When substitutional Sr in silicon (charge +1, 1 unpaired electron, Sr relaxed off the site) is calculated with HSE (remark: rough, as its spin state depends on the k-points; rough, as an atom is too loosely held to be harmonic), the stretching force constant between Sr and Si (the nearest Si among the neighbors of Sr and of its starting site) is 3.8 eV/Å², the stretching force constant between Sr and Si (the 2nd nearest Si among the neighbors of Sr and of its starting site) is 3.8 eV/Å² and the stretching force constant between Sr and Si (the 3rd to 4th nearest Si among the neighbors of Sr and of its starting site) is 3.0 eV/Å².